[PBEsol] anatase TiO2 with 1 Mg for Ti and 2 Ta for Ti in 8 formula units, lowest arrangement found, stress-free, space group Cm, the ideal anatase cell's axes a ≤ b (remark: not checked against measurements; the cell is polar, so this may be a frozen ferroelectric's response; includes local shifts around the defects): ionic polarization from formal charges = 2.5 μC/cm²
[LDA] rutile TiO2 with 2 Al_Ti and 1 V_O per 16-f.u. cell, lowest arrangement found, (110) film at 0% biaxial strain, space group Fmm2, the ideal rutile cell's axes a ≤ b (remark: not checked against measurements; functionals disagree on whether it's polar; for one orientation of the dopants; the cell is polar, so this may be a frozen ferroelectric's response; undoped rutile TiO2 comes out much too soft; includes local shifts around the defects): ionic polarization from formal charges = 7.9 μC/cm²
[LDA] perovskite SrTiO3 with 1 La for Sr and 1 Al for Ti in 4 formula units, lowest arrangement found, (110) film clamped to the lattice of SrRuO3, space group P1, pseudocubic axes a ≤ b (remark: not checked against measurements; functionals disagree on how polar it is; for one orientation of the dopants; the cell is polar, so this may be a frozen ferroelectric's response; omits the quantum motion that keeps real SrTiO3 non-polar; includes local shifts around the defects): ionic polarization from formal charges = 1.9 μC/cm²
[LDA] TiO2 in the rutile structure, (101) film strained 25% of the way to the lattice of WO2, space group P21/c, the ideal rutile cell's axes (remark: not checked against measurements; its symmetry isn't settled; undoped rutile TiO2 comes out much too soft): ionic polarization from formal charges = 0.0 μC/cm²
[r2SCAN+rVV10] Ba-alloyed SrTiO3 perovskite with 1 Ba on the Sr sublattice per 4 formula units, (110) film at -2% biaxial strain, space group Pmm2, pseudocubic axes a ≤ b (remark: not checked against measurements; functionals disagree on how polar it is; for one orientation of the dopants; the cell is polar, so this may be a frozen ferroelectric's response; its symmetry isn't settled; omits the quantum motion that keeps real SrTiO3 non-polar; includes local shifts around the defects): ionic polarization from formal charges = 14.1 μC/cm²
[PBEsol] anatase TiO2 with 1 Zn_Ti + 1 Zn_i per 8 f.u., lowest-energy config. found, stress σ = 0, s.g. P1, ideal anatase axes a ≤ b (remark: not checked against measurements; the cell is polar, so this may be a frozen ferroelectric's response; includes local shifts around the defects): ionic polarization from formal charges = 9.6 μC/cm²
[r2SCAN+rVV10] rock-salt MgO with 4 Sr for Mg in 16 formula units, one quasi-random cell, stress-free, space group P1, pseudocubic axes a ≤ b ≤ c (remark: not checked against measurements; the cell is polar, so this may be a frozen ferroelectric's response; includes local shifts around the defects): ionic polarization from formal charges = 8.3 μC/cm²
[LDA] rutile TiO2 with 1 Ga for Ti and 1 Ta for Ti in 8 formula units, lowest arrangement found, stress-free, space group Cm, the ideal rutile cell's axes a ≤ b (remark: not checked against measurements; the cell is polar, so this may be a frozen ferroelectric's response; undoped rutile TiO2 comes out much too soft; includes local shifts around the defects): ionic polarization from formal charges = 5.9 μC/cm²
[PBEsol] periodic (100) heterostructure of rutile-structured TiO2 and ZrO2, 1 and 1 cation planes in turn, stress-free, space group Cmc21, the ideal rutile cell's axes (remark: not checked against measurements; the cell is polar, so this may be a frozen ferroelectric's response; undoped rutile TiO2 comes out much too soft): ionic polarization from formal charges = 23.5 μC/cm²
[PBEsol] perovskite (SrTiO3)_8 containing 1 Ti-site Y and 1 O-site F, stress-free P1 cell, most stable ordering found, pseudocubic frame with a ≤ b ≤ c (remark: not checked against measurements; the cell is polar, so this may be a frozen ferroelectric's response; omits the quantum motion that keeps real SrTiO3 non-polar; includes local shifts around the defects): ionic polarization from formal charges = 21.5 μC/cm²
[r2SCAN+rVV10] rutile TiO2 with 1 Mg_Ti and 1 V_O per 8-f.u. cell, lowest-energy configuration found, (110) film epitaxially strained to RuO2, space group P1, axes of the ideal rutile cell with a ≤ b (remark: not checked against measurements; for one orientation of the dopants; the cell is polar, so this may be a frozen ferroelectric's response; undoped rutile TiO2 comes out much too soft; includes local shifts around the defects): ionic polarization from formal charges = 21.4 μC/cm²
[r2SCAN+rVV10] rutile TiO2 with 2 Ga_Ti and 1 V_O per 8-f.u. cell, lowest-energy configuration found, (001) film under +2% biaxial strain, space group P1, ideal rutile axes with a ≤ b (remark: not checked against measurements; the cell is polar, so this may be a frozen ferroelectric's response; undoped rutile TiO2 comes out much too soft; includes local shifts around the defects): ionic polarization from formal charges = 11.5 μC/cm²
[PBEsol] rutile TiO2 codoped with 1 Y_Ti and 1 P_Ti per 8 f.u., most stable configuration found, cell and ions fully relaxed, P1 symmetry, ideal rutile axes (a ≤ b) (remark: not checked against measurements; the cell is polar, so this may be a frozen ferroelectric's response; undoped rutile TiO2 comes out much too soft; includes local shifts around the defects): ionic polarization from formal charges = 33.1 μC/cm²
[r2SCAN+rVV10] rutile TiO2 with 1 Hf for Ti in 8 formula units, (110) film clamped to the lattice of RuO2, space group Cm, the ideal rutile cell's axes a ≤ b (remark: not checked against measurements; functionals disagree on how polar it is; for one orientation of the dopants; the cell is polar, so this may be a frozen ferroelectric's response; its symmetry isn't settled; undoped rutile TiO2 comes out much too soft; includes local shifts around the defects): ionic polarization from formal charges = 7.1 μC/cm²
[r2SCAN+rVV10] anatase polymorph of TiO2 with 1 In and 1 Ta incorporated substitutionally at Ti sites for every 8 formula units, lowest-energy config. found, stress = 0, SG P-42m, ideal anatase axes, a ≤ b (remark: not checked against measurements; functionals disagree on whether it's polar; its symmetry isn't settled; includes local shifts around the defects): ionic polarization from formal charges = 0.0 μC/cm²
[r2SCAN+rVV10] anatase cell of 8 TiO2 units with 3 of its titanium atoms replaced by tellurium, space group P1, single quasi-random configuration, relaxed stress-free cell, referred to ideal anatase axes with a ≤ b (remark: not checked against measurements; the anatase cell is partly reconstructed; the cell is polar, so this may be a frozen ferroelectric's response; includes local shifts around the defects): ionic polarization from formal charges = 12.0 μC/cm²
[PBEsol] rutile TiO2 supercell (8 formula units) containing 1 interstitial H plus 1 Dy substituting for Ti, most stable configuration found, cell and ions fully relaxed, P1 symmetry, ideal rutile axes (a ≤ b) (remark: not checked against measurements; the cell is polar, so this may be a frozen ferroelectric's response; undoped rutile TiO2 comes out much too soft; includes local shifts around the defects): ionic polarization from formal charges = 17.6 μC/cm²
[LDA] perovskite (SrTiO3)_8 containing 1 Sr-site Y and 1 Ti-site Al, one special quasirandom structure, stress-free, space group P1, pseudo-cubic axes ordered a ≤ b ≤ c (remark: not checked against measurements; the cell is polar, so this may be a frozen ferroelectric's response; omits the quantum motion that keeps real SrTiO3 non-polar; includes local shifts around the defects): ionic polarization from formal charges = 9.3 μC/cm²
[LDA] TiO2 in the rutile structure, (111) film biaxially strained by +0.5%, space group C2/m, indexed on the ideal rutile cell with a ≤ b (remark: not checked against measurements; undoped rutile TiO2 comes out much too soft): ionic polarization from formal charges = 0.0 μC/cm²
[PBEsol] anatase TiO2 supercell of 16 formula units with 1 Ti replaced by Mg and 1 O vacancy, most favorable arrangement found, cell and ions relaxed, space group Pm, axes referred to ideal anatase, a ≤ b (remark: not checked against measurements; the cell is polar, so this may be a frozen ferroelectric's response; includes local shifts around the defects): ionic polarization from formal charges = 1.6 μC/cm²
[r2SCAN+rVV10] perovskite phase of SrTiO3, (111) film clamped to the lattice of SrNbO3, space group Cc, pseudocubic axes a ≤ b ≤ c (remark: not checked against measurements; the cell is polar, so this may be a frozen ferroelectric's response; omits the quantum motion that keeps real SrTiO3 non-polar): ionic polarization from formal charges = 26.1 μC/cm²
[r2SCAN+rVV10] Ca-alloyed SrTiO3 perovskite with 4 Ca on the Sr sublattice per 8 formula units, (001) layer, ε_biaxial = +3%, one quasi-random configuration, SG Pm, pseudocubic setting with a ≤ b (remark: not checked against measurements; the perovskite cell's tilts and polarity may come from its cation order; for one orientation of the dopants; the cell is polar, so this may be a frozen ferroelectric's response; omits the quantum motion that keeps real SrTiO3 non-polar; includes local shifts around the defects): ionic polarization from formal charges = 39.6 μC/cm²
[LDA] rutile cell of 16 TiO2 formula units with substitution of 1 Ta for Ti and 1 N for O, most stable configuration found, cell and ions fully relaxed, Cm symmetry, ideal rutile axes (a ≤ b) (remark: not checked against measurements; functionals disagree on how polar it is; the cell is polar, so this may be a frozen ferroelectric's response; undoped rutile TiO2 comes out much too soft; includes local shifts around the defects): ionic polarization from formal charges = 2.4 μC/cm²
[r2SCAN+rVV10] TiO2 in the rutile structure, film orientation (111), coherent with IrO2 substrate, space group C2/m, ideal rutile basis with a ≤ b (remark: not checked against measurements; functionals disagree on whether it's polar; its symmetry isn't settled; undoped rutile TiO2 comes out much too soft): ionic polarization from formal charges = 0.0 μC/cm²
[LDA] anatase TiO2 with 1 Y for Ti and 1 Sb for Ti in 8 formula units, lowest arrangement found, stress-free, space group Cm, the ideal anatase cell's axes a ≤ b (remark: not checked against measurements; functionals disagree on whether it's polar; the cell is polar, so this may be a frozen ferroelectric's response; includes local shifts around the defects): ionic polarization from formal charges = 6.6 μC/cm²
[r2SCAN+rVV10] anatase polymorph of TiO2 with 1 La and 1 Ta incorporated substitutionally at Ti sites for every 8 formula units, lowest-energy config. found, stress σ = 0, s.g. P1, ideal anatase axes a ≤ b (remark: not checked against measurements; the cell is polar, so this may be a frozen ferroelectric's response; includes local shifts around the defects): ionic polarization from formal charges = 6.4 μC/cm²
[LDA] Ba-alloyed SrTiO3 perovskite with 3 Ba on the Sr sublattice per 4 formula units, lowest arrangement found, (001) film at -3% biaxial strain, space group P4mm, pseudocubic axes a ≤ b (remark: not checked against measurements; for one orientation of the dopants; the cell is polar, so this may be a frozen ferroelectric's response; omits the quantum motion that keeps real SrTiO3 non-polar; includes local shifts around the defects): ionic polarization from formal charges = 29.6 μC/cm²
[LDA] anatase polymorph of TiO2 with 1 In and 1 Sb incorporated substitutionally at Ti sites for every 8 formula units, lowest-energy config. found, stress σ = 0, s.g. P1, ideal anatase axes a ≤ b (remark: not checked against measurements; the cell is polar, so this may be a frozen ferroelectric's response; includes local shifts around the defects): ionic polarization from formal charges = 2.4 μC/cm²
[r2SCAN+rVV10] rutile TiO2 codoped with 1 Sr_Ti and 2 Ta_Ti per 8 f.u., most stable configuration found, cell and ions fully relaxed, Cm symmetry, ideal rutile axes (a ≤ b) (remark: not checked against measurements; the cell is polar, so this may be a frozen ferroelectric's response; undoped rutile TiO2 comes out much too soft; includes local shifts around the defects): ionic polarization from formal charges = 12.6 μC/cm²
[r2SCAN+rVV10] rutile TiO2, (111) film clamped to the lattice of RuO2, space group C2/m, the ideal rutile cell's axes a ≤ b (remark: not checked against measurements; undoped rutile TiO2 comes out much too soft): ionic polarization from formal charges = 0.0 μC/cm²
[r2SCAN+rVV10] perovskite PbTiO3, (001) film at +3% biaxial strain, space group Pmc21, pseudocubic axes a ≤ b (remark: not checked against measurements; functionals give different space groups; the cell is polar, so this may be a frozen ferroelectric's response): ionic polarization from formal charges = 57.4 μC/cm²
[PBEsol] perovskite (SrTiO3)_4 containing 1 Ti-site Nb and 1 O-site N, stress-free P1 cell, most stable ordering found, pseudocubic frame with a ≤ b ≤ c (remark: not checked against measurements; functionals disagree on whether it's polar; the cell is polar, so this may be a frozen ferroelectric's response; omits the quantum motion that keeps real SrTiO3 non-polar; includes local shifts around the defects): ionic polarization from formal charges = 19.7 μC/cm²